At the DFT-r2SCAN level, a Mg-on-Sc substitution in Al3Sc in Pm-3m (remark: not checked against measurements) shows a defect formation energy of dissolved Mg, chemical potentials fixed by bulk Mg and bulk Sc of 2.31 eV.
At the DFT-r2SCAN level, an Bi atom inserted into amorphous Al2O3 (charge -1, Fermi level at mid-gap, mean over cells' lowest sites) (remark: not checked against measurements; a learned potential made the glass) shows an incorporation energy with respect to bulk Bi of 4.48 eV and a solution energy with a gas-phase Bi atom as reference of 2.20 eV.
At the PBEsol on r2SCAN geometries level, an Li atom inserted into amorphous SrTiO3 (charge +1, Fermi level at mid-gap, mean over cells' lowest sites) (remark: not checked against measurements; a learned potential made the glass) shows an incorporation energy with respect to bulk Li of -2.40 eV and a solution energy with a gas-phase Li atom as reference of -4.08 eV.
According to DFT-r2SCAN, Rh on Si's site in TiSi2 in Fddd (rich limits set by the pure elements or spontaneous vacancies, ignoring other compounds) (remark: not checked against measurements) has a solution energy of Rh under Ti-rich conditions, relative to bulk Rh of 0.10 eV and a solution energy of Rh under Si-rich conditions, relative to bulk Rh of 0.89 eV.
According to r2SCAN+rVV10, one Kr atom in a-SiO2 with OH:Si = 1:6 (Si36O75H6 cell) (at one cell's lowest site, centred 3.48 Å from the nearest atom of the undisturbed glass, closest contact Kr to O 3.50 Å) (remark: not checked against measurements; the glass is a bond-switching model) has an incorporation energy relative to the isolated gas species (negative if bound) of -0.36 eV and a solution-energy zero-point correction ΔE_ZPE of 0.01 eV.
According to DFT-r2SCAN, an extra Mo atom in hydrogenated amorphous silicon nitride (SiN:H) with 20% H (charge +1, Fermi level at mid-gap, mean over cells' lowest sites) (remark: not checked against measurements; the glass is a bond-switching model) has an incorporation energy with respect to bulk Mo of 2.89 eV and a solution energy with a gas-phase Mo atom as reference of -2.72 eV.
At the DD-PBE0 on r2SCAN geometries level, an extra Cu atom in amorphous MgAl2O4 (charge +1, Fermi level at mid-gap, mean over cells' lowest sites) (remark: not checked against measurements; a learned potential made the glass) shows a solution energy with a gas-phase Cu atom as reference of -2.34 eV.
According to PBEsol on r2SCAN geometries, a W-on-Nb substitution in Nb4N3 in I4/mmm (the lowest of the inequivalent sites) (remark: not checked against measurements) has a defect formation energy of dissolved W, chemical potentials fixed by bulk W and bulk Nb of 1.31 eV.
At the PBEsol on r2SCAN geometries level, an interstitial Ni impurity in hydrogenated silicon nitride dielectric (amorphous SiN:H, [H] = 20 at.%) (charge +2, Fermi level at mid-gap, mean over cells' lowest sites) (remark: not checked against measurements; the glass is a bond-switching model; the guest binds to a flaw of the glass in some cells) shows an incorporation energy with respect to bulk Ni of 3.40 eV and a solution energy with a gas-phase Ni atom as reference of -2.06 eV.
According to r2SCAN+rVV10, one CO2 molecule in glassy SiO2 (at one cell's lowest site, centred 2.98 Å from the nearest atom of the undisturbed glass, closest contact O to O 2.85 Å) (remark: not checked against measurements; a learned potential made the glass) has an incorporation energy relative to the isolated gas species (negative if bound) of -0.45 eV and a solution-energy zero-point correction ΔE_ZPE of 0.03 eV.
According to HSE06 on r2SCAN geometries, an extra Ca atom in hydrogenated amorphous silicon carbonitride (SiCN:H) with 39% H (charge 0, mean over cells' lowest sites) (remark: not checked against measurements; the glass is a bond-switching model) has a solution energy with a gas-phase Ca atom as reference of -2.30 eV.
At the PBEsol on r2SCAN geometries level, an Mo atom inserted into amorphous GeSe2 (charge +2, Fermi level at mid-gap, mean over cells' lowest sites) (remark: not checked against measurements; a learned potential made the glass; the guest binds to a flaw of the glass in some cells; the glass settled further in some cells) shows an incorporation energy with respect to bulk Mo of 0.84 eV and a solution energy with a gas-phase Mo atom as reference of -6.27 eV.
At the PBE0-D3(BJ) on r2SCAN+rVV10 geometries level, one He atom in amorphous SiBCN with 8% H (modelled as Si28B24N54C8H10) (at one cell's lowest site, centred 3 Å from the nearest atom of the undisturbed glass, closest contact He to H 3.01 Å) (remark: not checked against measurements; the glass is a bond-switching model) shows an incorporation energy relative to the isolated gas species (negative if bound) of -0.05 eV.
At the PBEsol on r2SCAN geometries level, an extra W atom in amorphous MoN (relaxed from the largest voids, mean over sites) (remark: not checked against measurements; a learned potential made the glass) shows an incorporation energy with respect to bulk W of 0.25 eV.
According to RPBE on rescaled r2SCAN geometries, the bound C–vacancy pair, with the vacancy on the Si site, in RuSi in Pm-3m (C next to 1 Si and 4 Ru, including the vacancy's formation, C taken from CH4 with release of H2, removed Si referred to the pure element) (remark: not checked against measurements) has a solution energy without ZPE correction of 4.29 eV and a solution energy including r2SCAN zero-point energy of 3.76 eV.
At the r2SCAN+rVV10 level, one Ar atom in SiOCN (amorphous, 11 at% H, model formula Si40O40N18C10H14) (at one cell's lowest site, centred 2.72 Å from the nearest atom of the undisturbed glass, closest contact Ar to H 2.73 Å) (remark: not checked against measurements; the glass is a bond-switching model) shows an incorporation energy relative to the isolated gas species (negative if bound) of -0.27 eV and a solution-energy zero-point correction ΔE_ZPE of 0.01 eV.
At the PBEsol on r2SCAN geometries level, an extra Cs atom in amorphous Si3N4 (charge +1, Fermi level at mid-gap, mean over cells' lowest sites) (remark: not checked against measurements; a learned potential made the glass; the guest binds to a flaw of the glass in some cells; the glass settled further in some cells; this method may prefer other sites) shows an incorporation energy with respect to bulk Cs of 0.76 eV and a solution energy with a gas-phase Cs atom as reference of -0.01 eV.
According to r2SCAN on r2SCAN+rVV10 geometries, one He atom in hydrogenated amorphous silicon nitride (SiN:H) with 20% H (modelled as Si44N62H26) (at one cell's lowest site, centred 2.69 Å from the nearest atom of the undisturbed glass, closest contact He to H 2.69 Å) (remark: not checked against measurements; the glass is a bond-switching model) has an incorporation energy relative to the isolated gas species (negative if bound) of 0.00 eV.
At the r2SCAN+rVV10 level, one N2 molecule in amorphous SiCN:H with a hydrogen content of 39 at.% (simulation cell Si36N22C28H54) (at one cell's lowest site, centred 2.75 Å from the nearest atom of the undisturbed glass, closest contact N to H 2.65 Å) (remark: not checked against measurements; the glass is a bond-switching model) shows an incorporation energy relative to the isolated gas species (negative if bound) of -0.26 eV and a solution-energy zero-point correction ΔE_ZPE of 0.03 eV.
At the PBE0-D3(BJ) on r2SCAN+rVV10 geometries level, one NH3 molecule in amorphous carbon-doped silicon oxide (SiCOH) with a methyl/Si molar ratio of two thirds (represented by Si27C18O45H54) (at one cell's lowest site, centred 2.44 Å from the nearest atom of the undisturbed glass, closest contact H to H 2.39 Å) (remark: not checked against measurements; the glass is a bond-switching model) shows an incorporation energy relative to the isolated gas species (negative if bound) of -0.35 eV.
According to optB86b-vdW on r2SCAN geometries, interstitial Pd in TiN in Fm-3m (remark: not checked against measurements) has an E_sol(Pd) vs. bulk Pd of 10.10 eV.
At the PBEsol on rescaled r2SCAN geometries level, interstitial P in RuAl in Pm-3m (most stable site, P next to 2 Al and 4 Ru, P taken from P2 gas) (remark: not checked against measurements) shows a solution energy without ZPE correction of 1.62 eV and a solution energy including r2SCAN zero-point energy of 1.69 eV.
According to r2SCAN+rVV10 on r2SCAN geometries, an extra In atom in hydrogenated amorphous carbon (a-C:H) with 36% H (charge +1, Fermi level at mid-gap, mean over cells' lowest sites) (remark: not checked against measurements; the glass is a bond-switching model) has an incorporation energy with respect to bulk In of 1.69 eV and a solution energy with a gas-phase In atom as reference of -0.95 eV.
According to r2SCAN+rVV10, one CO2 molecule in Si32P4O74 supercell representing PSG with Si/P = 8 (at one cell's lowest site, centred 2.7 Å from the nearest atom of the undisturbed glass, closest contact C to O 2.86 Å) (remark: not checked against measurements; the glass is a bond-switching model; bonds of the glass change) has an incorporation energy relative to the isolated gas species (negative if bound) of -0.42 eV and a solution-energy zero-point correction ΔE_ZPE of 0.03 eV.
According to PBEsol on r2SCAN geometries, an extra La atom in amorphous LaAlO3 (charge +2, Fermi level at mid-gap, mean over cells' lowest sites) (remark: not checked against measurements; a learned potential made the glass; charge or spin leaves the guest in some cells) has an incorporation energy with respect to bulk La of -2.82 eV and a solution energy with a gas-phase La atom as reference of -7.57 eV.
According to PBEsol on rescaled r2SCAN geometries, O at an interstitial site in Nb in Im-3m (most stable site, O next to 6 Nb, O taken from H2O with release of H2) (remark: the same calculation in r2SCAN missed its lab check on heats of solution) has a solution energy without ZPE correction of -1.38 eV and a solution energy including r2SCAN zero-point energy of -1.60 eV.
At the PBEsol on r2SCAN geometries level, an Ag-on-Si substitution in Ti5Si3 in P6_3/mcm (remark: not checked against measurements) shows a defect formation energy of dissolved Ag, chemical potentials fixed by bulk Ag and bulk Si of 2.94 eV.
According to DFT-r2SCAN, the bound O–vacancy pair, with the vacancy on the W site, in WC in P-6m2 (O next to 5 W and 1 C, host C displaced off the lattice sites, including the vacancy's formation, O taken from H2O with release of H2, removed W referred to the pure element) (remark: not checked against measurements) has a solution energy without ZPE correction of 6.64 eV and a zero-point-corrected energy of solution ΔE_sol of 6.42 eV.
At the r2SCAN+rVV10 level, one N2 molecule in glassy HfSiO4 (at one cell's lowest site, centred 3.1 Å from the nearest atom of the undisturbed glass, closest contact N to Hf 2.71 Å) (remark: not checked against measurements; a learned potential made the glass; bonds of the glass change) shows an incorporation energy relative to the isolated gas species (negative if bound) of -0.48 eV and a solution-energy zero-point correction ΔE_ZPE of 0.04 eV.
At the optB86b-vdW on r2SCAN geometries level, a Co-on-N substitution in HfN in Fm-3m (rich limits set by the pure elements or spontaneous vacancies, ignoring other compounds) (remark: not checked against measurements) shows a solution energy of Co under Hf-rich conditions, relative to bulk Co of 1.72 eV and a solution energy of Co under N-rich conditions, relative to bulk Co of 3.37 eV.
According to rev-vdW-DF2 on r2SCAN+rVV10 geometries, one H2O molecule in glassy HfAl2O5 (at one cell's lowest site, centred 2.26 Å from the nearest atom of the undisturbed glass, closest contact H to O 1.36 Å) (remark: not checked against measurements; a learned potential made the glass; for the intact gas, which may also react with the glass) has an incorporation energy relative to the isolated gas species (negative if bound) of -0.30 eV.
According to PBEsol on r2SCAN geometries, an extra Ca atom in organosilicate low-k glass (SiCOH) with one methyl group bonded to each Si (charge +2, Fermi level at mid-gap, mean over cells' lowest sites) (remark: not checked against measurements; the glass is a bond-switching model) has an incorporation energy with respect to bulk Ca of -0.67 eV and a solution energy with a gas-phase Ca atom as reference of -2.78 eV.